DFT results

compound  system  functional  remark  core-level Si 2p binding energy (from the Fermi level, calibrated to one measured line) [eV]
monoclinic HfO2(010) between W(110) electrodes  added Si atom (bonded to 4 O at 1.70 to 1.94 Å; 2.8 Å into the monoclinic HfO2(010) from the electrode's outer plane) at Si on Hf's site (2.8 Å into the monoclinic HfO2(010) from the electrode's outer plane) in a stack  r2SCAN ΔSCF  atoms' shifts narrowly missed their lab check; one small model of the interface; includes a wider rearrangement of the stack; atoms move off their sites; the oxide's binding energies are probably too high  102.05